Formula  Space group  Functional  Remark  Magnetic moment per atom [μB/atom]
Mn3ZrS5  Pmmm  r²SCAN+rVV10  -  0.00
CoB  Cmcm  DFT-r2SCAN  the magnetic order is undecided  0.00
Sn$_3$Ge  No. 51  DFT-r2SCAN  -  0.00
BaCo2GeO6  I4/mmm  r²SCAN+U  -  0.00
Sc$_2$YO$_4$  No. 6  DFT-r2SCAN  -  0.02
Al2Ti3O5  C2/c  r²SCAN+U  -  0.00
GaSi$_2$  No. 2  DFT-r2SCAN  -  0.00
B2 OsHf  -  r²SCAN+rVV10  -  0.00
Al$_2$CoV  No. 123  DFT-r2SCAN  -  0.00
α-beryllia  -  DFT-r2SCAN  -  0.00
BiTiOsO6  P1  DFT-HSE06  -  0.00
ZnMgS$_2$  No. 62  DFT-r2SCAN  -  0.00
Tc$_2$OsSr$_2$KO$_9$  No. 139  DFT-HSE06  -  0.00
AsTeCl  No. 186  r²SCAN+rVV10  -  0.00
WSnSr$_2$O$_6$  No. 36  DFT-r2SCAN  -  0.00
3R-molybdenum(IV) sulfide  -  r²SCAN+D4  -  0.00